With vdW-DF2, we obtain for a neutral antimony vacancy defect (Vac_Sb) (4-fold site) in Hf1 Pt4 Sb4 Zr2 (I-42m, tetragonal) (33-atom simulation cell, with respect to the elemental phases) (remark: doubtful: it includes the strain energy of another functional's geometry) a defect formation energy of 2.15 eV. Calculations on a neutral boron interstitial defect (B_i) in Ir3 Mn1 (I4/mmm, tetragonal) (in the iridium-rich limit, using a cell of 32 atoms) with r²SCAN+rVV10 (remark: doubtful: it includes the strain energy of another functional's geometry) yield a defect formation energy of 0.95 eV. With DFT (LDA), we obtain for a neutral phosphorus antisite on the sulfur site (P_S) in Cs3 P1 S3 (R3m, rhombohedral) (28-atom simulation cell, with respect to the elemental phases) (remark: doubtful: it includes the strain energy of another functional's geometry) a defect formation energy of 2.32 eV. Calculations on a neutral gadolinium vacancy defect (Vac_Gd) in Gd1 K1 O3 Pd1 (C2/m, monoclinic) (36-atom simulation cell, with respect to the elemental phases) with DFT-HSE06 (remark: doubtful: it includes the strain energy of another functional's geometry) yield a defect formation energy of 11.88 eV. Calculations on a neutral gallium vacancy defect (Vac_Ga) (site 2 of 3) in ordered In0.125Ga0.625Al0.25N (C222, orthorhombic) (32-atom simulation cell, with respect to the elemental phases) with r²SCAN+rVV10 yield a defect formation energy of 7.42 eV. With DFT-r2SCAN, we obtain for a neutral gallium vacancy defect (Vac_Ga) in ordered In0.5Ga0.5P0.25As0.75 (Fmm2, orthorhombic) (32-atom simulation cell, with respect to the elemental phases) a defect formation energy of 3.81 eV. With DFT-HSE06, we obtain for a neutral germanium antisite on the copper site (Ge_Cu) in Ca1 Co1 Cu1 Ge2 (I-4m2, tetragonal) (25-atom simulation cell, with respect to the elemental phases) (remark: doubtful: it includes the strain energy of another functional's geometry) a defect formation energy of 0.09 eV. With DFT-PBEsol, we obtain for a neutral titanium vacancy defect (Vac_Ti) in C1 Ga1 Mn1 Ti1 (P-6m2, hexagonal) (32-atom simulation cell, with respect to the elemental phases) a defect formation energy of 4.19 eV. Calculations on a neutral aluminum vacancy defect (Vac_Al) (site 1 of 2) in ordered In0.6Al0.4P (Cm, monoclinic) (30-atom simulation cell, with respect to the elemental phases) with PET-OMat-S (machine-learned potential) yield a defect formation energy of 3.60 eV. Calculations on a neutral phosphorus vacancy defect (Vac_P) (site 5 of 5) in As2 Ga6 In1 P5 (R3m, rhombohedral) (42-atom simulation cell, with respect to the elemental phases) with DFT (LDA) (remark: doubtful: it includes the strain energy of another functional's geometry) yield a defect formation energy of 3.63 eV. With DFT-r2SCAN, we obtain for a neutral Pt vacancy in PtZn3 (Pm-3m) (32-atom cell, Zn-rich) a defect formation energy of 0.18 eV. With SCAN, we obtain for a neutral germanium self-interstitial (Ge_i) in Al2 Ge1 O4 (Ama2, orthorhombic) (42-atom simulation cell, with respect to the elemental phases) (remark: doubtful: it includes the strain energy of another functional's geometry) a defect formation energy of 4.24 eV. With MACE-MPA-0 (machine-learned potential), we obtain for a neutral platinum antisite on the gallium site (Pt_Ga) in Ga1 Ir1 Mn1 Pt1 (I-4m2, tetragonal) (32-atom simulation cell, with respect to the elemental phases) a defect formation energy of 1.05 eV. Calculations on a neutral antimony antisite on the germanium site (Sb_Ge) in GeSb2Te4 (GST-124) (Pbam, orthorhombic) (28-atom simulation cell, with respect to the elemental phases) with SOGGA (remark: doubtful: it includes the strain energy of another functional's geometry) yield a defect formation energy of 0.06 eV. Calculations on a neutral carbon vacancy defect (Vac_C) (next to 3 Hf and 3 Ta) in C7 Hf5 Ta2 (P-1, triclinic) (28-atom simulation cell, with respect to the elemental phases) with r²SCAN+D3(BJ)-ATM (remark: doubtful: it includes the strain energy of another functional's geometry) yield a defect formation energy of 1.55 eV. Calculations on a neutral Te vacancy (site 2 of 4) in HfSnS2Te2 (P3m1) (36-atom cell, from the pure elements) with rVV10 (remark: doubtful) yield a defect formation energy of 2.66 eV. Calculations on a neutral platinum vacancy defect (Vac_Pt) in Al1 Co1 Pt1 Ti1 (I-4m2, tetragonal) (32-atom simulation cell, with respect to the elemental phases) with DFT-PBEsol yield a defect formation energy of 2.83 eV. With r²SCAN+SOC, we obtain for a neutral barium vacancy defect (Vac_Ba) (13-fold site) in Ba4 Bi1 O1 Te1 (Cmcm, orthorhombic) (28-atom simulation cell, with respect to the elemental phases) (remark: doubtful: it includes the strain energy of another functional's geometry) a defect formation energy of 0.52 eV. Calculations on a neutral platinum vacancy defect (Vac_Pt) (next to 4 Al and 8 Pt) in Al1 Pt6 Zr1 (P4/mmm, tetragonal) (32-atom simulation cell, with respect to the elemental phases) with DFT-PBEsol yield a defect formation energy of 1.73 eV. Calculations on a neutral Si vacancy in Ca2PtSi (R3m) (28-atom cell, from the pure elements) with PET-OMat-S (machine-learned potential) yield a defect formation energy of 1.52 eV. Calculations on a neutral silicon vacancy defect (Vac_Si) (site 5 of 6) in ordered Sn0.125Ge0.125Si0.75 (P3m1, trigonal) (32-atom simulation cell, with respect to the elemental phases) with r²SCAN+SOC (remark: doubtful: it includes the strain energy of another functional's geometry) yield a defect formation energy of 2.32 eV. With r²SCAN+SOC, we obtain for a neutral vanadium antisite on the tungsten site (14-fold site) in V4 W5 (I4/mmm, tetragonal) (in the tungsten-rich limit, using a cell of 27 atoms) a defect formation energy of 0.31 eV. With DFT-r2SCAN, we obtain for a neutral Co-on-P antisite in CoMoP2 (P63/mmc) (32-atom cell, from the pure elements) (remark: doubtful) a defect formation energy of 2.70 eV. With vdW-DF2, we obtain for a neutral iridium antisite on the nickel site (Ir_Ni) (site 6 of 7) in Ga1 Ir1 Ni14 (Amm2, orthorhombic) (48-atom simulation cell, with respect to the elemental phases) (remark: doubtful: it includes the strain energy of another functional's geometry) a defect formation energy of 1.30 eV. With PET-MAD-S 1.6 (machine-learned potential), we obtain for a neutral magnesium vacancy defect (Vac_Mg) in ordered Mg0.25Zn0.75S0.25Se0.75 (Cm, monoclinic) (32-atom simulation cell, with respect to the elemental phases) a defect formation energy of 5.19 eV. With r²SCAN+SOC, we obtain for a neutral indium vacancy defect (Vac_In) in Al1 In1 Mg1 (P4/nmm, tetragonal) (54-atom simulation cell, with respect to the elemental phases) (remark: doubtful: it includes the strain energy of another functional's geometry) a defect formation energy of 0.41 eV. With AM05, we obtain for a neutral yttrium antisite on the scandium site (Y_Sc) (site 3 of 5) in N8 Sc5 Y3 (Pm, monoclinic) (32-atom simulation cell, with respect to the elemental phases) (remark: doubtful: it includes the strain energy of another functional's geometry) a defect formation energy of 0.44 eV. Calculations on a neutral zinc vacancy defect (Vac_Zn) in Al2 Ca1 Mg1 Zn2 (P-3m1, trigonal) (36-atom simulation cell, with respect to the elemental phases) with r²SCAN+D3(BJ)-ATM yield a defect formation energy of 1.32 eV. Calculations on a neutral platinum antisite on the titanium site (Pt_Ti) (6-fold site) in Ge2 Pt1 Ti6 (P-62m, hexagonal) (27-atom simulation cell, with respect to the elemental phases) with DFT-HSE06 (remark: doubtful: it includes the strain energy of another functional's geometry) yield a defect formation energy of -0.45 eV. With SevenNet-l3i5 (machine-learned potential), we obtain for a neutral oxygen interstitial defect (O_i) in C6 Si5 Sn1 (Pmm2, orthorhombic) (48-atom simulation cell, with respect to the elemental phases) a defect formation energy of -0.25 eV. With optB86b-vdW, we obtain for a neutral Pb vacancy in BaPb2S3 (P-3m1) (24-atom cell, from the pure elements) (remark: doubtful: it includes the strain energy of another functional's geometry) a defect formation energy of 3.19 eV. With r²SCAN+D3(BJ), we obtain for a neutral W vacancy (site 3 of 4) in TaW4MoN6 (P3m1) (48-atom cell, from the pure elements) a defect formation energy of 1.21 eV.